DFT results

According to r²SCAN+rVV10//rev-vdW-DF2, CH2CH2OH on Ir(111) at an initial Cp coverage of 1.9 nm⁻² (simulation cell of 1.61 nm² in the surface plane) (remark: the same calculation in rev-vdW-DF2 missed its lab check on clean surfaces; the layer has a lower arrangement that the search missed; the clean surface's cell may differ in width) has a change in E_ads with respect to the pristine surface (positive = less strongly bound) of 0.24 eV.
According to RPBE//rev-vdW-DF2, Si2H6 adsorbed on Si-terminated CoSi2(111) precovered with 1.3 iPr-amd per nm² (1.49 nm² cell, iPr-amd: N,N'-diisopropylacetamidinate) (remark: the same calculation in rev-vdW-DF2 missed its lab check on clean surfaces; the clean surface's cell may differ in width) has a change in E_ads with respect to the pristine surface (positive = less strongly bound) of -0.02 eV.